DFT results

KAgZn2Cl6 (C2/c) / r2SCAN + spin-orbit coupling / VB spin splitting 0.00 meV / k-linear spin-splitting coefficient of the valence band 0.00 eV Å / spin splitting ΔCB 0.00 meV / conduction band spin splitting parameter αc 0.00 eV Å
Ba2CeThO6 (P21/c) / r2SCAN + spin-orbit coupling / VB spin splitting 0.00 meV / k-linear spin-splitting coefficient of the valence band 0.00 eV Å / spin splitting ΔCB 0.00 meV / conduction band spin splitting parameter αc 0.00 eV Å